First-principles data

NiRuP4 in P2/m by DFT (r2SCAN) -> nearest-neighbour spacing d(P–P) 2.19 Å, shortest Ni–P distance 2.26 Å, shortest Ru–P distance 2.34 Å
Ba3InBi3 in Pnma by r2SCAN+rVV10 -> shortest In–Bi distance 2.99 Å, shortest Ba–Bi distance 3.48 Å
Mg6NiMnO8 in P4/mmm by r2SCAN+U -> shortest Mg–O distance 2.05 Å, shortest Mn–O distance 2.12 Å, shortest Ni–O distance 2.12 Å
Ba$_{2}$Sc$_{2}$Sb$_{2}$S in I4/mmm by r2SCAN+rVV10 -> shortest Sc–S distance 2.45 Å, shortest Ba–S distance 3.08 Å, shortest Sc–Sb distance 3.18 Å
Ba3Ga2GeSi in Imm2 by DFT (r2SCAN) -> nearest-neighbour spacing d(Ga–Ga) 2.48 Å, shortest Ga–Si distance 2.54 Å, shortest Ga–Ge distance 2.58 Å, shortest Ba–Ga distance 3.47 Å, shortest Ba–Ge distance 3.47 Å
Hf$_{3}$NiRh$_{2}$Al$_{3}$ in P$\bar{6}$2m by DFT (r2SCAN) -> shortest Ni–Al distance 2.44 Å, shortest Rh–Al distance 2.73 Å, shortest Hf–Rh distance 2.74 Å
ScTiC$_{2}$ in P6$_{3}$/mmc by DFT (r2SCAN) -> nearest-neighbour spacing d(C–C) 1.67 Å, shortest Ti–C distance 2.12 Å, shortest Sc–C distance 2.44 Å
ZrTiGe in P4/nmm by DFT (r2SCAN) -> nearest-neighbour spacing d(Ti–Ti) 2.71 Å, shortest Ti–Ge distance 2.72 Å, shortest Zr–Ge distance 2.81 Å